DFT results

(20-1)-oriented β-Ga2O3 surface, terminated by half a layer of Ga, with 2 O beneath by DFT-r2SCAN → surface energy 0.96 J m-2
YSc3O6 [P21/m], (001) surface, ending in O over ScO by DFT-r2SCAN → surface energy 1.65 J m-2
LaMg4Pd intermetallic [Pmma, #51], (100) surface plane, terminated by half a layer of Mg, with Mg and LaMgPd beneath by DFT-r2SCAN → surface energy 0.98 J m-2
scandium niobium carbide ScNb4C4 [I4/m, #87], (310) surface plane, Nb-terminated, with ScNb2C4 beneath by DFT-r2SCAN → surface energy 1.98 J m-2
hafnium tungsten oxide HfW2O8 [P213, #198], (100) surface plane, terminated by 2 O, with O and W beneath by DFT-r2SCAN → surface energy 0.65 J m-2
Se2O5 [P21/c], (100) surface, ending in 2 O over 3 O by r²SCAN+rVV10 → surface energy 0.14 J m-2
CeZnTl intermetallic [P63/mmc, #194], (10-10) surface plane, ZnTl-terminated, with 2 Ce beneath by DFT-r2SCAN → surface energy 1.30 J m-2
yttrium rhodium telluride Y6RhTe2 [Pnma, #62], (101) surface plane, Y-terminated, with 2 Y beneath by r²SCAN+rVV10 → surface energy 1.08 J m-2
Ni3Pt5 intermetallic [P4/mmm, #123], (104) surface plane, Ni3Pt5-terminated, with Ni3Pt5 beneath by DFT-r2SCAN → surface energy 1.75 J m-2
(111)-oriented low-temperature monoclinic BaBiO3 surface [P21/c, #14], terminated by 2 O, with 2 O and O beneath by DFT-r2SCAN → surface energy 0.65 J m-2
SrRh2(P2O7)2 [P-1], (-112) surface, ending in O over half a plane of O and O by DFT-r2SCAN → surface energy 1.06 J m-2
(013)-oriented As1 Te1 Ti1 surface [Immm, #71], Te-terminated, with Ti, As and Te beneath by DFT-r2SCAN → surface energy 0.75 J m-2
scandium hafnium zirconium nitride ScHf2Zr3N6 [C2/m, #12], (001) surface plane, terminated by half a layer of ScHf2, with 3 N beneath by DFT-r2SCAN → surface energy 2.89 J m-2
lanthanum scandium oxide La2Sc2O5 [Imma, #74], (011) surface plane, terminated by half a layer of Sc, with O beneath by DFT-r2SCAN → surface energy 1.38 J m-2
KClO3 [Pnma], (010) surface, ending in O over KClO by DFT-r2SCAN → surface energy 0.24 J m-2
barium scandium oxide Ba3Sc2O7 [I4/mmm, #139], (101) surface plane, terminated by half a layer of Ba, with O, Ba and O beneath by DFT-r2SCAN → surface energy 0.82 J m-2